DFT results

Within r2SCAN meta-GGA, Mn4IrCu3 (No. 99) is found to have a theoretical density of 9.47 g/cm³, an energy above the lowest-energy combination of other phases of 68 meV per atom, a cohesive energy of 4.10 eV/atom and a N(E_F) of 0.31 per eV per atom.